Computed values

Al5GaTe6 (Cm) was studied in HSE06+D3(BJ) (remark: doubtful: it includes the strain energy of another functional's geometry), where its energy of mixing from GaTe and AlTe in the C2/m structure equals -1.560 meV/atom.